MgHg2Se3 (Imm2), (132) surface by r²SCAN+rVV10 -> surface energy 0.41 J/m2
triclinic TiTa$_{2}$O$_{6}$ (P$\bar{1}$) by r²SCAN+DMFT at 600 K -> resistivity's change with a tenth of the assumed scattering rate 73 %
W5N6 (P63/mcm), (11-22) surface by r²SCAN+rVV10 -> surface energy 3.14 J/m2
wurtzite MgSe (P63mc) by HSE06 hybrid DFT -> calculated least direct gap 3.60 eV, density 3.25 g/cm³, energy above competing phases -698 meV/atom [measured: MgSe (rock salt, Fm-3m): density 4.21 g/cm³; MgSe (zinc blende, F-43m): band gap 4.05 eV (300 K)]